Simulation summary

Within rev-vdW-DF2//r²SCAN+rVV10, the etch step (*NH)Si(CH3)3 + H2O(g) → *NH2 + Si(CH3)3(OH)(g) (H2O breaking the last Si-N back bond) on α-cristobalite SiO2(101) with 4.9 single silanols per nm² (1.63 nm² cell) (remark: r2SCAN+rVV10 missed its lab check on barriers; a lower path may exist) is found to have a ΔE‡ relative to the adsorbed reactants of 1.17 eV, a TS energy relative to isolated reactants of 0.51 eV and an energy barrier for the back reaction from the adsorbed product complex of 0.98 eV.

Within r²SCAN, a nitrogen–nitrogen defect pair (N$_{O}$–N$_{O}$) in ferroelectric orthorhombic HfO$_{2}$ (energetically preferred configuration in each charge state) (remark: the supercell may bias an open shell's anisotropy; not checked against measurements) is found to have a minimum eigenvalue of the elastic dipole tensor P(q = +3), electron chemical potential at the VBM (positive for a defect that expands the host) of 10.9 eV, a middle of the three eigenvalues of the elastic dipole P, charge state q = +3, Fermi level pinned at the VBM, P > 0 for expansion of 13.2 eV and a largest principal value of the elastic dipole tensor in charge state +3 with the Fermi level at the VBM (positive for lattice expansion) of 22.8 eV.